First-principles data

| formula | case | functional | out-of-plane dipole change per cell with the reaction products still adsorbed (relative to the surface before reaction, positive outwards) [e Å] |
|---|---|---|---|
| α-cristobalite SiO2(101) with 4.9 Si-H per 100 Å² | etch step (*O)3SiH + H2O(g) → (*O)2SiH(OH) + *OH (H2O breaking the Si-O back bond), 1.63 nm² cell | r2SCAN+rVV10 | 0.29 |